r2SCAN on HSE06 geometries predicts that the Mn$_{\mathrm{Ga}}$–H$_{\mathrm{i}}$ pair in GaN (gallium(III) nitride) (charge 0, spin 5/2, about C3v symmetry, nucleus: Ga with 4 N at 1.93 to 2.00 Å, 2.73 Å from the atom with the most spin, mean of 3 alike) (remark: the isotropic part lacks core polarization; in a test radical the isotropic part was over 25% off the all-electron value) has an A$_{iso}$(⁶⁹Ga) of 2.28 MHz and an anisotropic part (A∥ − a$_{iso}$)/2 of the ⁶⁹Ga hyperfine interaction of 0.59 MHz.

PBEsol on HSE06 geometries gives C on O's site next to a vacancy of O in beta-Ga2O3 (C2/m) (charge -1, spin 1/2, on the O site with 3 Ga at a mean 1.91 Å and the O site with 4 Ga at a mean 2.01 Å, about Cs symmetry, nucleus: Ga with 3 O at 1.86 to 1.89 Å, with the most spin) (remark: this charge is never the stable one; the isotropic part lacks core polarization) an A$_{iso}$(⁶⁹Ga) of 2911 MHz and an anisotropic part (A∥ − a$_{iso}$)/2 of the ⁶⁹Ga hyperfine interaction of 73.7 MHz.